{"formula": "breaking of the silicon–germanium bond of SiH(GeH3)(OH)-GeH3, a cluster mimicking SiGe, by the F⁻ anion with the NH4⁺ cation in water", "case": "3 extra explicit H2O, [preassociated etchant] = 1 M, associative mechanism", "xc": "ωB97M-V/SMD//B3LYP-D4", "remark": "this method missed its lab check; no saddle was found, so a constrained structure stands in for it", "free energy of the Si–F bond-forming transition state TS1 relative to the isolated reactants at 25 °C [kJ mol⁻¹]": 29.9}
{"formula": "Ge(110), with one H on each top Ge atom", "case": "etch step (*Ge)(*GeH)GeBr2 → the surface without it + GeBr2(g) (GeBr2 leaving; once the site has reacted with 1 HBr), 1.36 nm² cell", "xc": "HSE06-D3(BJ)//r2SCAN+rVV10", "remark": "r2SCAN+rVV10 missed its lab check on barriers", "Ea [eV]": 1.15, "activation energy of the reverse reaction starting from the adsorbed products [eV]": 0.94, "maximum energy increase from any state to any later state along the reaction path, counting desorption [eV]": 1.15}
{"formula": "Si–O cleavage reaction Si(CH3)2(OH)–OSi(OH)3 + 2 HF in water (cluster model of low-k OSG)", "case": "3 extra explicit H2O, [preassociated etchant] = 1 M, associative mechanism", "xc": "ωB97M-V/SMD//B3LYP-D4", "remark": "this method missed its lab check", "G(reactant complex) − G(separated reactants) at 25 °C [kJ mol⁻¹]": 15.9, "free energy of the Si–F bond-forming transition state TS1 relative to the isolated reactants at 25 °C [kJ mol⁻¹]": 66.6, "relative Gibbs energy of the intermediate adduct (25 °C, separated reactants taken as zero) [kJ mol⁻¹]": 37.7, "G(TS2) − ΣG(isolated reactants) for Si–O bond breaking with 2 H transfers at 25 °C [kJ mol⁻¹]": 63.3, "product-complex free energy at 25 °C, referenced to the free reactants [kJ mol⁻¹]": 14.7}
{"formula": "clean Rh(111)", "case": "ordered monolayer of the thiol C11H24S (R-SH → RS* + ½ H2, R = undecyl)", "xc": "optB88-vdW on rev-vdW-DF2 geometries", "remark": "this kind of calculation missed its lab check", "energetically most favorable coverage on a per-molecule basis (out of 4.02, 4.6 and 5.36) [molecules/nm²]": 4.02}
{"formula": "amorphous Al2O3 with 7.2 OH groups/nm²", "case": "C atom (bonded to 4 C; one of 2 alike) of intact adsorbed 2,2,6,6-tetramethyl-3,5-heptanedione (enol), coverage 0.45 × 10¹⁴ cm⁻²", "xc": "HSE06 ΔSCF on r2SCAN+rVV10 geometries", "remark": "its lab check passed, but had no case like this; one small patch, and a learned potential made the glass; the surface is metastable, as it has a lower form", "C 1s core ionization energy (relative to the vacuum level of the surface with no adsorbate, calibrated using one experimental peak) [eV]": 290.91}
{"formula": "amorphous oxide with a metal composition of In:Ga:Zn = 3:1:2", "case": "In atom (with a share of the trapped electrons; neighbours O at 2.13, 2.17, 2.23 and 2.39 Å; nearest metal Zn at 3.05 Å; 1.87 Å from the defect) at an O vacancy (charge 0; the missing O was bonded to 3 In; nearest metals In at 1.9 Å, In at 1.9 Å, In at 2.3 Å, Zn at 3.5 Å and Zn at 3.5 Å)", "xc": "r²SCAN", "remark": "a learned potential made the glass", "sphere-projected s population difference for the same atom (defective minus defect-free)": 0.09}
{"formula": "Ga-Zn-O in the amorphous phase (Ga:Zn at. ratio 1:5)", "case": "Ga atom (bonded to 4 O; 3.32 Å from the defect) at an O vacancy holding two H (charge +2; as one H on metal and a hydroxyl; the missing O was bonded to 2 Ga and 1 Zn; nearest metals Ga at 1.7 Å, Zn at 2.0 Å, Ga at 2.9 Å, Zn at 3.0 Å and Ga at 3.3 Å)", "xc": "HSE06 on r2SCAN geometries", "remark": "such values missed their lab check; a learned potential made the glass", "⁷¹Ga quadrupole coupling C_Q (eQV_zz/h) [MHz]": -23.6}
{"formula": "monoclinic HfO2", "sg": "P21/c", "case": "Ti on Hf's site next to a vacancy of O, on the O site with 3 Hf neighbours at a mean 2.08 Å, net spin 0 μB at charge +2 and 1 μB at charge +1", "xc": "HSE06", "remark": "such values missed their lab check", "structural relaxation energy of the q = +2 state from the atomic positions of the q = +1 state [eV]": 1.04, "Huang–Rhys S of the final charge state +2 after a vertical transition at the geometry of charge state +1": 20, "ħΩ (charge +2, +2/+1 configuration coordinate) [meV]": 47, "structural relaxation energy of the q = +1 state from the atomic positions of the q = +2 state [eV]": 1.04, "Huang–Rhys S of the final charge state +1 after a vertical transition at the geometry of charge state +2": 20, "ħΩ (charge +1, +2/+1 configuration coordinate) [meV]": 45}
{"formula": "gaseous ZrCl3(OtBu)", "case": "name: (tert-butoxo)trichlorozirconium", "xc": "binary-encounter-Bethe (BEB) theory on G0W0 levels//ωB97X-D3(BJ)", "remark": "not checked against measurements", "⟨σ_ion v⟩ for Maxwellian electrons at kT_e = 2 eV [m³/s]": 4.1e-16, "⟨σ_ion v⟩ for Maxwellian electrons at kT_e = 3 eV [m³/s]": 4.3e-15, "⟨σ_ion v⟩ for Maxwellian electrons at kT_e = 5 eV [m³/s]": 3.2e-14, "⟨σ_ion v⟩ for Maxwellian electrons at kT_e = 10 eV [m³/s]": 1.8e-13}
{"formula": "4H-SiC", "case": "Sc–Mg complex (Sc_Si–Mg_Si), 4H host, one h and one k site of the Si sublattice, 0 charge state, spin-3/2, near-Cs symmetry", "xc": "DD-PBE0 on HSE06 geometries", "remark": "the ground state is unsure", "total spin population on the C atoms [electrons]": 2.70, "total spin population on the Mg atoms [electrons]": 0.13, "total spin population on the Sc atoms [electrons]": 0.07, "total spin population on the Si atoms [electrons]": 0.10}
{"formula": "single Co adatom on the Ta(110) surface whose outermost layer is one-quarter Ir", "xc": "transition-state theory on RPBE with r2SCAN+rVV10's prefactor", "remark": "not checked against measurements; the added element's arrangement is assumed", "site-to-site jump frequency per path along the easiest direction at 25 °C [s⁻¹]": 14, "site-to-site jump frequency per path along the easiest direction at 100 °C [s⁻¹]": 2900, "site-to-site jump frequency per path along the easiest direction at 250 °C [s⁻¹]": 1.3e+06, "site-to-site jump frequency per path along the easiest direction at 400 °C [s⁻¹]": 3.8e+07}
{"formula": "dimerized Si(100) (2×1) with a monolayer of H, one on each dimer atom", "case": "C atom (in C5H9O2; bonded to 3 H and C; one of 2 alike) of reacted acetylacetone (enol) (turned into C5H9O2 (with H from the slab, on Si)), coverage 0.85 × 10¹⁴ cm⁻²", "xc": "HSE06 ΔSCF on r2SCAN+rVV10 geometries", "remark": "not checked against measurements; other products may be lower", "C 1s chemical shift relative to C bonded to 3 H and C in gas-phase Hacac, mean of 2 such atoms [eV]": -1.87}
{"formula": "TaTiN2", "sg": "I41/amd, tetragonal", "case": "Rh diffusion by exchange with a vacancy, atomically ordered alloy, impurity substituting for nitrogen and paired with a vacant nitrogen site", "xc": "PBEsol on r2SCAN geometries", "remark": "the same calculation in r2SCAN missed its lab check; diffusion in real samples may be far faster", "equilibrium-vacancy diffusion activation energy with the chemical potential set by N2 [eV]": 4.68}
{"formula": "(101)-oriented alpha-cristobalite SiO2 with 4.9 Q3 Si-OH surface sites per nm²", "case": "band of the O-H stretch of weakly hydrogen-bonded OH bonded to Si (2 modes per cell) at the reacting site after the step In-O-H* + HfCl4 → In-O-HfCl3* + HCl (earlier: InMe3 binds at O-H and loses Me as CH4, then H2O replaces the grafted group's Me with OH, releasing CH4 (twice)), cell area 1.6 nm²", "xc": "rev-vdW-DF2", "remark": "not checked against measurements; the product may have lower forms", "per-cell infrared absorption intensity for light polarized normal to the surface [km/mol]": 120}
{"formula": "Mo", "sg": "Im-3m, cubic", "case": "randomly placed Zr atoms on Mo sites, 12.0 for every 100 atomic sites of the perfect crystal", "xc": "LDA on PBEsol geometries", "Fermi-level DOS per atom [states/(eV atom)]": 0.56}
{"formula": "β-Ga2O3", "sg": "C2/m, monoclinic", "case": "S substitutional on O (S_O), O site with Ga coordination number 3 and average bond distance 1.91 Å, supercell moment 1 μB for charge +1, 0 μB for charge 0", "xc": "DD-r2SCAN", "remark": "one charge is never the lowest (negative U)", "(+/0) charge transition level above the VBM [eV]": 1.73, "(+/0) charge transition level below the CBM [eV]": 3.81}
{"formula": "hydroxylated monoclinic ZrO2(001) with 7.5 bridging OH per nm²", "case": "recoil ejection of OH from the surface, 7.275 eV center-of-mass recoil of OH along the outward normal, with its O atom 0.48 Å below the highest atom and 2 O-Zr bonds to the substrate, cell area 1.07 nm², T = 0 K, one trajectory", "xc": "r2SCAN molecular dynamics", "Δz(OH, t = 62.1 fs) [Å]": 3.52}
{"formula": "hexagonal La2O3", "case": "N substitutional on O (N_O), spin magnetic moments of 0 and 1 μB in charge states +1 and 0, respectively, metastable in charge state 0", "xc": "HISS", "remark": "one charge is never the lowest (negative U); such values missed their lab check", "structural relaxation energy of the q = +1 state from the atomic positions of the q = 0 state [eV]": 1.20, "Huang–Rhys S of the final charge state +1 after a vertical transition at the geometry of charge state 0": 48, "ħΩ (charge +1, +1/0 configuration coordinate) [meV]": 20, "structural relaxation energy of the q = 0 state from the atomic positions of the q = +1 state [eV]": 1.17, "Huang–Rhys S of the final charge state 0 after a vertical transition at the geometry of charge state +1": 47, "ħΩ (charge 0, +1/0 configuration coordinate) [meV]": 21}
{"formula": "MFM capacitor of tetragonal (P4mm) PbZr0.5Ti0.5O3 (001) with its TiN(001) top and bottom electrodes shorted", "case": "17 cation planes thick, ending in (Zr,Ti)O2, ordered alloy, rock-salt TiN strained to fit the film, abrupt single-domain model, planes counted from the interface that the polarization points away from", "xc": "r2SCAN+rVV10", "remark": "not checked against measurements; the electrode is strained by up to 5.5%", "N(EF) in cation plane 1 [per eV per cation]": 0.035, "N(EF) in cation plane 2 [per eV per cation]": 0.0014, "N(EF) in cation plane 3 [per eV per cation]": 0.00077, "N(EF) in cation plane 4 [per eV per cation]": 0.00019, "N(EF) in cation plane 5 [per eV per cation]": 0.0040, "N(EF) in cation plane 6 [per eV per cation]": 0.00073}
{"formula": "CHCNH* dissociating to CHCN* + H* on Al/Cu-terminated θ-CuAl2(101)", "xc": "r2SCAN+rVV10//rev-vdW-DF2", "remark": "the same calculation in rev-vdW-DF2 missed its lab check", "activation energy from the adsorbed reactant [eV]": 1.26}
{"formula": "reaction Ni(tmeda)Cl* + Al(CH3)3Cl* → Ni(tmeda)(CH3)Cl* + Al(CH3)2Cl* on Al-terminated NiAl(100)", "case": "tmeda: tetramethylethylenediamine", "xc": "harmonic transition-state theory on rev-vdW-DF2", "remark": "this method missed its lab check on barriers; a bond is so stretched that an adsorbate may be little more than its pieces; close to its periodic image, so may depend on the cell's size; the barrier may be far too high, as the path may not begin at the reactant's lowest pose; only an estimate, as no saddle converged", "common logarithm of the rate constant of the forward reaction in s⁻¹ per site, at 200 °C and unit coverages": 4.2, "common logarithm of the rate constant of the forward reaction in s⁻¹ per site, at 300 °C and unit coverages": 5.8, "common logarithm of the rate constant of the forward reaction in s⁻¹ per site, at 400 °C and unit coverages": 6.9, "log10 of the reverse rate coefficient in s⁻¹ per surface site at 300 °C, for unit coverages of the reacting species": 7.7}
{"formula": "clean Pd(111)", "case": "C atom (bonded to H, 2 C and Ru; C-C 1.43 to 1.44 Å, C-Ru 2.17 Å; one of 3 alike) of intact adsorbed Ru(EtCp)2, coverage 0.95 × 10¹⁴ cm⁻²", "xc": "r2SCAN ΔSCF on r2SCAN+rVV10 geometries", "remark": "not checked against measurements; partly dissociated, with a bond stretched by over 18%", "core-level C 1s binding-energy shift (relative to C bonded to H, 2 C and Ru in gaseous Ru(EtCp)2, a mean over 3 such atoms, after adding the adsorbate-free surface's work function) [eV]": -0.02, "initial-state part of the C 1s shift (relative to C bonded to H, 2 C and Ru in gaseous Ru(EtCp)2, a mean over 3 such atoms, after adding the adsorbate-free surface's work function) [eV]": 2.15, "final-state (screening) part of the C 1s shift (relative to C bonded to H, 2 C and Ru in gaseous Ru(EtCp)2, a mean over 3 such atoms, after adding the adsorbate-free surface's work function) [eV]": -2.17}
{"formula": "gaseous HfCl4(PH3)", "case": "name: tetrachloro(phosphine)hafnium", "xc": "G0W0@ωB97X-D3(BJ)//ωB97X-D3(BJ)", "remark": "not checked against measurements", "binding energy of occupied level 1, counted from the highest, with levels of like energy grouped [eV]": 10.8, "binding energy of occupied level 2, counted from the highest, with levels of like energy grouped [eV]": 11.4, "binding energy of occupied level 3, counted from the highest, with levels of like energy grouped [eV]": 11.8, "binding energy of occupied level 4, counted from the highest, with levels of like energy grouped [eV]": 12.4, "binding energy of occupied level 5, counted from the highest, with levels of like energy grouped [eV]": 12.6, "binding energy of occupied level 6, counted from the highest, with levels of like energy grouped [eV]": 12.7}
{"formula": "fluorinated bixbyite In2O3(111), with 3.4 F per nm²", "case": "reaction In(dmae)3* → In vacancy + In(dmae)3(g) (dmae = 2-dimethylaminoethoxide) at a top In atom (originally bonded to 3 O and 3 F), 1.78 nm² cell", "xc": "RPBE//r2SCAN+rVV10", "remark": "not checked against measurements; a state may be metastable; crowded by its periodic images", "E_des of the etch product [eV]": 1.60}